Ag/CdS(0001) metal-semiconductor junction by r2SCAN with HSE06 band edges (remark: this method failed a lab check: a barrier's change between two contacts on one III–V crystal; this method failed a lab check: a barrier's change between two nitrides or other such compounds on Si or Ge) -> Schottky barrier Φn 0.239 eV, Schottky barrier Φp 1.92 eV [measured: Ag on CdS: Schottky barrier for electrons = 0.56 eV (300 K)]
film of bcc Nb(110) on orthorhombic BaZnOS(110), lattice match 3 by r2SCAN+rVV10 -> minimum interfacial distance 2.05 angstrom, interface dipole potential step ΔV 1.58 eV
WSeS/ZrSSe van der Waals heterostructure by r2SCAN+rVV10 with HSE06 band edges -> band offset CBM(top layer) − CBM(bottom layer) 0.925 eV
film of cubic SrMg(110) on cubic BaS(100) by r2SCAN+rVV10 -> minimum interfacial distance 2.65 angstrom, interface dipole potential step ΔV 1.00 eV
tetragonal zinc tin sulfide Zn2SnS4 [I-4, no. 82] by r²SCAN -> V/N 22 Å³ per atom
Ni(001) in contact with ThO2(111) (fluorite type) by r2SCAN+rVV10 (remark: this method failed a lab check: a work of adhesion's change between two substrates) -> reversible work per unit area to separate the interface into two free surfaces 1.57 J/m2, adhesion energy Wad (capped at twice the metal's surface energy) 1.57 J/m2, Young's contact angle 117 degrees [measured: Ni on ThO2: work of adhesion = 1.1 J/m² (1473 K, solid metal, equilibrium particle profile)]
film of bcc Li(100) on hexagonal Pt2B(0001) by r2SCAN+rVV10 -> work per unit area to separate the interface into two free surfaces 2.95 J/m2, minimum interfacial distance 2.57 angstrom, work function of the film minus that of the substrate -2.43 eV
(110)-oriented orthorhombic hafnium iron silicide HfFe2Si2 surface [Pbcm, no. 57] by r²SCAN -> workfunction 4.7 eV
Sn(100) on YVO4(100) (zircon structure) by r2SCAN+rVV10 with HSE06 band edges -> Schottky barrier Φn 0.302 eV
GaAs/In0.0625Al0.3125Ga0.625As0.875P0.125 on GaAs(001) by HSE06 with spin–orbit coupling -> band offset CBM(second layer) − CBM(first layer) 0.245 eV, band offset VBM(first layer) − VBM(second layer) 0.218 eV, calculated Eg(first layer) 1.30 eV, calculated Eg(second layer) 1.77 eV
tetragonal HgCdTe2(100) [zincblende (110)] deposited on tetragonal HfO2(101) by r2SCAN+rVV10 with HSE06 band edges -> band offset VBM(film) − VBM(substrate) 3.15 eV, band offset CBM(film) − CBM(substrate) -2.73 eV
film of WC-type MoP(0001) on rhombohedral HgIn(01-12), lattice match 4 by r2SCAN+rVV10 -> work per unit area to separate the interface into two free surfaces 3.19 J/m2, minimum interfacial distance 2.89 angstrom, work function of the film minus that of the substrate 0.176 eV
Pd(111) on HfO2(110) (polar orthorhombic hafnia structure) by r2SCAN+rVV10 (remark: this method failed a lab check: a work of adhesion's change between two substrates) -> reversible work per unit area to separate the interface into two free surfaces 1.68 J/m2, adhesion energy Wad (capped at twice the metal's surface energy) 1.68 J/m2, Young's contact angle 96.4 degrees
columbite CaNb2O6(100) deposited on tetragonal Zr3GeO8(101) by r2SCAN+rVV10 with HSE06 band edges -> band offset VBM(film) − VBM(substrate) 0.216 eV, band offset CBM(film) − CBM(substrate) -0.214 eV
tetragonal ordered Ga0.5Al0.5P [P-4m2, no. 115] by r2SCAN+rVV10 -> shear modulus 54 GPa, E-modulus 135 GPa
film of orthorhombic BaPd(010) on fcc Au(100), lattice match 2 by r2SCAN+rVV10 -> work per unit area to separate the interface into two free surfaces 1.76 J/m2, minimum interfacial distance 2.79 angstrom, work function of the film minus that of the substrate -2.98 eV
film of monoclinic SrBi2O4(100) on trigonal SiO2(01-11) by r2SCAN+rVV10 -> minimum interfacial distance 1.59 angstrom
R3c BaB2O4(11-20) on Fm-3m SrCl2(111) by r2SCAN+rVV10 -> work per unit area to separate the interface into two free surfaces 0.605 J/m2, minimum interfacial distance 2.42 angstrom, interface dipole potential step ΔV -1.69 eV
film of rhombohedral Sr3P2O8(0001) on rhombohedral LaAlO3(0001) by r2SCAN+rVV10 -> work per unit area to separate the interface into two free surfaces 1.18 J/m2, minimum interfacial distance 2.35 angstrom, interface dipole potential step ΔV -1.28 eV
Rh3Ir [I4/mmm] by r²SCAN -> formation energy per atom 0.0 eV per atom
film of α-Al(110) on α-Nd2S3(101), lattice match 3 by r2SCAN+rVV10 (remark: this method failed a lab check: work of separation) -> work per unit area to separate the interface into two free surfaces 0.956 J/m2
film of tetragonal Bi2O2Se(101) on hexagonal CuScO2(10-10) by r2SCAN+rVV10 -> work per unit area to separate the interface into two free surfaces 0.458 J/m2, minimum interfacial distance 2.24 angstrom, interface dipole potential step ΔV -0.400 eV
(101)-oriented orthorhombic Ca-Bi compound CaBi2 surface [Cmcm, no. 63] by r2SCAN+rVV10 -> γ_surf 0.7 J/m2
Sc4Tl2O [I4/mmm] by r²SCAN -> formation energy per atom -1.2 eV per atom